Simulation summary

Task: estimate the DFT (r2SCAN) result for a Zn atom (bonded to 4 O; 3.90 Å from the defect) at an O vacancy (charge +2; the missing O was bonded to 2 Ga and 1 Zn; nearest metals Zn at 1.5 Å, Ga at 2.1 Å, Ga at 2.9 Å, Zn at 3.1 Å and Ga at 3.3 Å) in amorphous Ga-Zn-O with Ga:Zn = 1:1 (remark: not checked against measurements; a learned potential made the glass; includes a lasting rearrangement of the glass; without the cell's charged background, about 0.2 eV higher per unit of positive charge; with the core hole its sign may differ).
Answer: Zn 1s XPS binding energy shift (initial-state approximation) referenced to the mean of all Zn sites in the defect-free film -0.03 eV and change in the atom's initial-state Zn 1s binding energy on introducing the defect -0.07 eV

Q: What does DFT (r2SCAN) give for a Zn atom (bonded to 4 O; 3.93 Å from the defect) at two interstitial H from a split H2 (charge 0; as one H on metal and a hydroxyl; the metals nearest to either H are Zn at 1.7 Å, Zn at 1.8 Å, Zn at 2.2 Å, In at 2.6 Å and In at 2.8 Å) in amorphous mixed oxide of indium, gallium and zinc in the atomic proportions 2:1:3 (remark: not checked against measurements; a learned potential made the glass; with the core hole its sign may differ)?
A: The Zn 1s XPS binding energy shift (initial-state approximation) referenced to the mean of all Zn sites in the defect-free film is 0.12 eV and the change in the atom's initial-state Zn 1s binding energy on introducing the defect is -0.02 eV.

Task: estimate the DFT (r2SCAN) result for a Zn atom (bonded to 4 O; 3.21 Å from the defect) at an O vacancy (charge +2; the missing O was bonded to 1 Ga and 3 Zn; nearest metals Zn at 2.0 Å, Zn at 2.1 Å, Zn at 2.1 Å, Ga at 2.5 Å and Zn at 3.2 Å) in amorphous In-Ga-Zn oxide (In:Ga:Zn = 1:3:6) (remark: not checked against measurements; a learned potential made the glass; without the cell's charged background, about 0.2 eV higher per unit of positive charge; with the core hole its sign may differ).
Answer: Zn 1s XPS binding energy shift (initial-state approximation) referenced to the mean of all Zn sites in the defect-free film 0.28 eV and change in the atom's initial-state Zn 1s binding energy on introducing the defect 0.27 eV

Q: What does DFT (r2SCAN) give for a Zn atom (bonded to 3 O; to 4 O without the defect; 3.51 Å from the defect) at an O vacancy holding one H (charge -1; as H on metal; the missing O was bonded to 1 In and 3 Zn; nearest metals Zn at 1.9 Å, Zn at 2.0 Å, Zn at 2.1 Å, In at 2.6 Å and Zn at 3.1 Å) in amorphous In-Zn-O with In:Zn = 1:5 (remark: not checked against measurements; a learned potential made the glass; metals trap two of the electrons, and in HSE06 such forms are almost never as stable as charge +1; without the cell's charged background, about 0.2 eV higher per unit of positive charge; with the core hole its sign may differ)?
A: The Zn 1s XPS binding energy shift (initial-state approximation) referenced to the mean of all Zn sites in the defect-free film is 0.76 eV and the change in the atom's initial-state Zn 1s binding energy on introducing the defect is 0.45 eV.